Computed values

Q: What does DFT (PBEsol) give for Al<sub>5</sub>GaNP<sub>5</sub> [P3m1]?
A: The mean electron mass is 0.26 electron masses.

Q: What does r2SCAN meta-GGA give for MnSi [Pm-3m]?
A: The density is 6.514 g/cm³, the mean distance to the nearest neighbour is 2.396 Å, the lattice constant a is 2.766 Å and the mean distance from the Mn site to its 8 nearest neighbours is 2.396 Å.
In experiments on MnSi (cubic, P213), the density is 5.9 g/cm³.